Relaxed structures from a DFT study of the reaction O-H* + ZnEt2 → O-ZnEt* + C2H6 (first ligand exchange) on hydroxylated MgO(111), with 13.1 bridging OH per nm²

They can include metastable forms, forms that only their symmetry keeps from distorting, and reference structures, such as a clean host or a free molecule. Many lattices were held, and may come from another functional. Learned potentials proposed many of the starting structures, and made any amorphous part.

A slab (2 C, 28 H, 36 Mg, 48 O and 1 Zn atoms), relaxed in r2SCAN+rVV10 with the first 36 atoms held:
115
Lattice="10.2758 0 0 -5.1379 8.8991 0 0 0 25" pbc="T T F"
H 0.854 1.482 6
H 5.992 1.482 6
H 3.423 2.966 6
H 8.561 2.966 6
H 0.854 4.449 6
H 5.992 4.449 6
H -1.714 5.932 6
H 3.423 5.932 6
H 0.854 7.415 6
H 5.992 7.415 6
H -1.715 8.898 6
H 3.424 8.898 6
O 0.855 1.48 6.954
O 5.993 1.48 6.954
O 3.424 2.963 6.954
O 8.562 2.963 6.954
O 0.855 4.446 6.954
O 5.993 4.446 6.954
O -1.714 5.929 6.954
O 3.424 5.929 6.954
O 0.855 7.412 6.954
O 5.993 7.412 6.954
O -1.714 8.896 6.954
O 3.424 8.896 6.954
Mg 2.567 1.48 8.017
Mg 7.705 1.48 8.017
Mg -0.002 2.963 8.017
Mg 5.136 2.963 8.017
Mg 2.567 4.446 8.017
Mg 7.705 4.446 8.017
Mg -0.002 5.93 8.017
Mg 5.136 5.93 8.017
Mg -2.57 7.413 8.017
Mg 2.567 7.413 8.017
Mg -0.002 8.896 8.017
Mg 5.136 8.896 8.017
O 4.279 1.48 9.233
O 9.418 1.48 9.235
O 1.709 2.961 9.234
O 6.849 2.964 9.233
O -0.857 4.446 9.234
O 4.277 4.445 9.233
O 1.711 5.927 9.234
O 6.851 5.93 9.231
O -0.857 7.412 9.233
O 4.28 7.413 9.231
O -3.427 8.896 9.235
O 1.711 8.898 9.231
Mg 0.851 1.473 10.445
Mg 5.997 1.48 10.438
Mg 3.422 2.963 10.438
Mg 8.562 2.96 10.443
Mg 0.856 4.445 10.439
Mg 5.996 4.449 10.438
Mg -1.716 5.933 10.44
Mg 3.425 5.933 10.442
Mg 0.856 7.416 10.44
Mg -1.718 8.894 10.442
Mg 5.987 7.414 10.452
Mg 3.428 8.892 10.451
O 5.136 0.001 11.647
O 5.135 2.968 11.649
O -2.566 4.448 11.648
O 5.143 5.927 11.637
O 2.563 7.417 11.637
O 2.568 1.477 11.655
O 7.707 1.482 11.656
O -0.003 2.964 11.659
O 2.555 4.426 11.662
O 0.004 5.929 11.654
O -2.569 7.414 11.657
O 5.135 8.893 11.66
Mg 4.291 1.492 12.834
Mg -0.85 4.461 12.84
Mg 4.298 4.475 12.85
Mg 6.85 0.003 12.871
Mg 9.418 1.466 12.886
Mg 1.703 2.949 12.852
Mg 6.865 2.97 12.87
Mg -3.422 5.933 12.872
Mg 1.727 5.959 12.857
Mg -0.86 7.429 12.874
Mg 4.253 7.366 12.917
Mg -3.438 8.889 12.885
O 3.425 0.043 13.935
O 0.862 1.492 13.935
O 5.987 1.501 13.921
O -1.675 2.987 13.937
O 6.009 4.444 13.921
O -1.693 5.933 13.923
O 0.845 7.428 13.921
O 5.998 7.407 13.936
O 3.416 8.897 13.936
O 3.404 2.994 13.994
O 0.905 4.443 14.016
O 3.4 5.892 13.951
H 3.423 2.459 14.79
H 0.419 4.194 14.804
H 0.834 1.445 14.889
H 5.987 1.449 14.875
H 8.437 2.921 14.877
H 5.896 4.464 14.87
H -1.747 5.913 14.877
H 0.937 7.346 14.868
H 5.875 7.312 14.879
H 3.392 8.747 14.88
H -1.696 8.786 14.878
Zn 2.823 4.819 15.297
H 4.3 2.604 16.826
H 1.814 3.226 16.961
C 2.604 3.989 17.042
C 3.896 3.33 17.545
H 4.687 4.071 17.706
H 2.246 4.701 17.794
H 3.763 2.793 18.493

A slab (2 C, 28 H, 36 Mg, 48 O and 1 Zn atoms), relaxed in r2SCAN+rVV10 with the first 36 atoms held:
115
Lattice="10.2758 0 0 -5.1379 8.8991 0 0 0 25" pbc="T T F"
H 0.854 1.482 6
H 5.992 1.482 6
H 3.423 2.966 6
H 8.561 2.966 6
H 0.854 4.449 6
H 5.992 4.449 6
H -1.714 5.932 6
H 3.423 5.932 6
H 0.854 7.415 6
H 5.992 7.415 6
H -1.714 8.898 6
H 3.424 8.898 6
O 0.855 1.48 6.954
O 5.993 1.48 6.954
O 3.424 2.963 6.954
O 8.562 2.963 6.954
O 0.855 4.446 6.954
O 5.993 4.446 6.954
O -1.714 5.929 6.954
O 3.424 5.929 6.954
O 0.855 7.412 6.954
O 5.993 7.412 6.954
O -1.714 8.896 6.954
O 3.424 8.896 6.954
Mg 2.567 1.48 8.016
Mg 7.705 1.48 8.016
Mg -0.002 2.963 8.016
Mg 5.136 2.963 8.016
Mg 2.567 4.446 8.016
Mg 7.705 4.446 8.016
Mg -0.002 5.93 8.016
Mg 5.136 5.93 8.016
Mg -2.57 7.413 8.016
Mg 2.567 7.413 8.016
Mg -0.002 8.896 8.016
Mg 5.136 8.896 8.016
O 4.28 1.48 9.235
O 9.416 1.479 9.234
O 1.71 2.96 9.229
O 6.849 2.962 9.234
O -0.857 4.445 9.233
O 4.281 4.446 9.23
O -3.424 5.929 9.23
O 1.711 5.931 9.232
O -0.857 7.413 9.233
O 4.278 7.414 9.233
O -3.427 8.896 9.232
O 1.709 8.897 9.232
Mg 3.424 0.001 10.442
Mg 0.859 1.479 10.44
Mg 5.988 1.486 10.445
Mg 8.557 2.965 10.443
Mg 0.856 4.441 10.439
Mg -1.716 5.925 10.439
Mg 3.426 5.926 10.442
Mg 0.855 7.414 10.437
Mg 5.996 7.41 10.439
Mg 3.422 8.895 10.437
Mg 3.429 2.967 10.451
Mg 5.987 4.444 10.452
O -0.003 2.959 11.648
O 2.562 4.441 11.635
O 5.142 5.93 11.636
O -2.567 7.411 11.647
O 2.567 1.477 11.657
O 7.706 1.482 11.656
O 5.136 2.965 11.659
O 7.707 4.444 11.657
O 0.002 5.928 11.651
O 2.555 7.435 11.66
O -0.005 8.894 11.655
O 5.134 8.89 11.652
Mg 9.428 1.465 12.834
Mg -0.852 7.397 12.833
Mg 4.298 7.383 12.85
Mg 6.838 0.013 12.851
Mg 4.28 1.493 12.885
Mg 1.712 2.956 12.872
Mg 6.834 2.97 12.888
Mg -0.86 4.428 12.874
Mg 4.252 4.495 12.919
Mg 1.727 5.897 12.851
Mg 6.854 5.925 12.871
Mg -3.412 8.888 12.874
O 0.846 1.458 13.922
O 5.997 1.469 13.93
O 8.561 2.914 13.937
O 3.415 2.961 13.935
O 0.844 4.431 13.921
O 5.997 4.454 13.936
O -1.692 5.927 13.922
O 3.399 5.972 13.945
O -4.267 7.414 13.92
O -1.673 8.87 13.934
O 0.9 7.414 14.007
O 3.396 8.856 14.012
H 8.576 0.515 14.791
H 0.396 7.64 14.793
H 3.317 0.04 14.876
H 0.856 1.515 14.875
H 5.986 1.466 14.886
H -1.7 3.076 14.879
H 3.411 3.101 14.881
H 0.942 4.522 14.867
H 5.876 4.532 14.88
H -1.746 5.947 14.875
H 5.881 7.367 14.866
Zn 2.779 7.039 15.284
H 7.257 0.907 16.647
H 0.613 8.898 16.654
C 6.729 0.084 17.145
C 2.384 7.674 17.083
H 1.833 6.894 17.625
H 3.322 7.794 17.639
H 6.534 0.414 18.174

A slab (2 C, 28 H, 36 Mg, 48 O and 1 Zn atoms), relaxed in r2SCAN+rVV10 with the first 36 atoms held:
115
Lattice="10.2758 0 0 -5.1379 8.8991 0 0 0 25" pbc="T T F"
H 0.854 1.482 6
H 5.992 1.482 6
H 3.423 2.966 6
H 8.561 2.966 6
H 0.854 4.449 6
H 5.992 4.449 6
H -1.714 5.932 6
H 3.423 5.932 6
H 0.854 7.415 6
H 5.992 7.415 6
H -1.714 8.898 6
H 3.424 8.898 6
O 0.855 1.48 6.954
O 5.993 1.48 6.954
O 3.424 2.963 6.954
O 8.562 2.963 6.954
O 0.855 4.446 6.954
O 5.993 4.446 6.954
O -1.714 5.929 6.954
O 3.424 5.929 6.954
O 0.855 7.412 6.954
O 5.993 7.412 6.954
O -1.714 8.896 6.954
O 3.424 8.896 6.954
Mg 2.567 1.48 8.016
Mg 7.705 1.48 8.016
Mg -0.002 2.963 8.016
Mg 5.136 2.963 8.016
Mg 2.567 4.446 8.016
Mg 7.705 4.446 8.016
Mg -0.002 5.93 8.016
Mg 5.136 5.93 8.016
Mg -2.57 7.413 8.016
Mg 2.567 7.413 8.016
Mg -0.002 8.896 8.016
Mg 5.136 8.896 8.016
O 4.278 1.481 9.23
O 9.417 1.479 9.233
O 1.71 2.963 9.233
O 6.848 2.963 9.233
O -0.86 4.445 9.23
O 4.279 4.447 9.233
O 1.712 5.931 9.233
O 6.848 5.929 9.234
O -0.859 7.413 9.229
O 4.282 7.413 9.233
O -3.428 8.896 9.234
O 1.713 8.894 9.233
Mg 0.857 1.477 10.442
Mg 5.987 1.481 10.439
Mg 3.42 2.959 10.439
Mg 8.558 2.966 10.439
Mg 0.85 4.445 10.439
Mg 5.994 4.448 10.441
Mg 3.424 5.931 10.438
Mg -4.276 7.413 10.444
Mg 0.849 7.412 10.442
Mg 3.423 8.894 10.438
Mg -1.714 5.935 10.45
Mg -1.714 8.89 10.451
O 5.134 0.003 11.636
O -0.007 2.959 11.647
O 5.131 2.965 11.647
O -0.004 5.923 11.636
O 2.564 1.48 11.656
O 7.701 1.475 11.652
O 2.562 4.45 11.652
O 7.701 4.445 11.655
O 5.135 5.927 11.655
O -2.569 7.412 11.658
O 2.59 7.412 11.663
O 5.135 8.898 11.657
Mg 9.399 1.481 12.834
Mg 4.262 4.444 12.834
Mg 4.272 1.482 12.871
Mg 1.695 2.953 12.872
Mg 6.833 2.973 12.872
Mg -0.866 4.443 12.87
Mg -3.416 5.936 12.883
Mg 1.675 5.928 12.852
Mg -0.805 7.412 12.917
Mg 4.296 7.412 12.853
Mg -3.417 8.888 12.885
Mg 1.675 8.896 12.853
O 3.425 0.004 13.935
O 0.811 1.457 13.935
O 5.983 1.496 13.919
O 8.546 2.944 13.922
O 3.407 2.981 13.922
O 0.845 4.43 13.919
O 5.949 4.469 13.934
O -1.713 5.92 13.935
O 0.898 7.412 13.95
O 5.98 7.411 13.929
O 3.4 5.969 14.009
O 3.398 8.853 14.012
H 8.984 0.274 14.798
H 3.852 5.655 14.795
H 6.006 1.375 14.867
H 0.951 1.546 14.876
H 3.455 2.949 14.876
H -1.678 2.986 14.875
H 6.091 4.383 14.876
H 0.869 4.556 14.866
H -1.585 5.986 14.88
H 5.994 7.402 14.884
H -1.583 8.839 14.879
Zn 2.116 7.407 15.299
H 4.821 6.465 16.631
H 4.862 8.223 16.614
C 2.887 7.396 17.087
C 4.418 7.359 17.125
H 2.492 6.539 17.65
H 2.537 8.28 17.637
H 4.818 7.358 18.147
